DFT results

Within DFT (PBEsol), RhCo3 (P4/mmm) is found to have a transverse acoustic velocity v_T in polycrystalline form of 3.344 km/s and a Debye temperature from elastic constants of 494.6 K.

Within r2SCAN meta-GGA, CuAgAl2STe3 (P1) is found to have a transverse acoustic velocity v_T in polycrystalline form of 2.153 km/s and a Debye temperature from elastic constants of 241.1 K.

Ag3ScAl2O6 (C2/m) was studied in PBEsol+D3(BJ), where its transverse acoustic velocity v_T in polycrystalline form equals 2.938 km/s and its Debye temperature from elastic constants equals 436.1 K.

Within MACE-MPA-0 (machine-learned potential), La3AgAu (Cmcm) is found to have a transverse acoustic velocity v_T in polycrystalline form of 1.422 km/s and a Debye temperature from elastic constants of 153.9 K.

Within EAM (force field), Ag5PdAl (P1) is found to have a transverse acoustic velocity v_T in polycrystalline form of 1.887 km/s and a Debye temperature from elastic constants of 248.2 K.

Within DFT (PBEsol), FeCo4Al3 (P4/mmm) is found to have a transverse acoustic velocity v_T in polycrystalline form of 3.968 km/s and a Debye temperature from elastic constants of 586.9 K.

Ca3Zn3Cd (Imm2) was studied in PET-MAD-S 1.6 (machine-learned potential), where its transverse acoustic velocity v_T in polycrystalline form equals 2.044 km/s and its Debye temperature from elastic constants equals 232.2 K.

Zr3Si2Ge (C2/c) was studied in PET-OMAD-S (machine-learned potential), where its transverse acoustic velocity v_T in polycrystalline form equals 3.593 km/s and its Debye temperature from elastic constants equals 455.8 K.

Within SevenNet-0 (machine-learned potential), TiAlO3 (Pnma) is found to have a transverse acoustic velocity v_T in polycrystalline form of 4.480 km/s and a Debye temperature from elastic constants of 710.9 K.

BaSrCo3O5 (Imm2) was studied in PET-OMat-S (machine-learned potential), where its transverse acoustic velocity v_T in polycrystalline form equals 2.869 km/s and its Debye temperature from elastic constants equals 397.1 K.

Within SevenNet-l3i5 (machine-learned potential), BaSrLa2Al4O12 (I4/mmm) is found to have a transverse acoustic velocity v_T in polycrystalline form of 3.558 km/s and a Debye temperature from elastic constants of 524.8 K.

Cr12IrRh3 (Fm-3) was studied in SevenNet-l3i5 (machine-learned potential), where its transverse acoustic velocity v_T in polycrystalline form equals 2.489 km/s and its Debye temperature from elastic constants equals 361.6 K.

MgCdSn8Te10 (P4/m) was studied in PET-MAD-S 1.6 (machine-learned potential), where its transverse acoustic velocity v_T in polycrystalline form equals 1.823 km/s and its Debye temperature from elastic constants equals 191.4 K.

Within PET-OMAD-S (machine-learned potential), Y5Sc3As7P (R3m) is found to have a transverse acoustic velocity v_T in polycrystalline form of 3.125 km/s and a Debye temperature from elastic constants of 367.8 K.

In2GaAlP2As2 (C2) was studied in HSE06 hybrid DFT, where its transverse acoustic velocity v_T in polycrystalline form equals 2.955 km/s and its Debye temperature from elastic constants equals 338.8 K.

Ti4Pd2SiGe3 (Amm2) was studied in r2SCAN meta-GGA, where its transverse acoustic velocity v_T in polycrystalline form equals 3.489 km/s and its Debye temperature from elastic constants equals 463.8 K.